At the r²SCAN+U level, IrCuO2 in P63/mmc, no. 194 shows a B_0 of 192 GPa.
According to r²SCAN+D4, zirconium pentatelluride (ZrTe5) in Cmcm, no. 63 has a B_0 of 23 GPa.
According to DFT-r2SCAN, Be2YbN2 in I4/mcm, no. 140 has a B_0 of 130 GPa.
According to DFT-r2SCAN, BiRuTi2 in P4/nmm, no. 129 has a B_0 of 41 GPa.
At the DFT-r2SCAN level, Cu6Au3Ge in P21/m shows a B_0 of 149 GPa.
At the r²SCAN+rVV10 level, Ge3Si2 in P41212 shows a B_0 of 82 GPa.
According to r²SCAN+rVV10, Ba4NaB3N6 in Im-3m, no. 229 has a B_0 of 71 GPa.
At the r²SCAN+rVV10 level, CrSc22GdTe12S24 in Pmm2, no. 25 shows a B_0 of 56 GPa.
At the DFT-r2SCAN level, V4HfLu3O12 in P21/m, no. 11 shows a B_0 of 192 GPa.
At the r²SCAN+rVV10 level, NbInMg2N4 in I-42m, no. 121 shows a B_0 of 140 GPa.
At the r²SCAN+rVV10 level, ZrSc2PbS6 in C2/m, no. 12 shows a B_0 of 49 GPa.
At the r²SCAN+U level, Li2NiO3 in C2/m shows a B_0 of 133 GPa.